Computed values

According to r2SCAN+rVV10, tetragonal P42/nmc Hf0.5Zr0.5O2 with Si and Ce substituting 6.25% and 6.25% of the cations, respectively (0 GPa, Hf14Zr14Si2Ce2O64 quasirandom supercell, single configuration) (remark: the tetragonal cell is distorted, and is tetragonal only on average; the cell is held, and may deform if free) has an effective polar-mode frequency of 238 cm-1.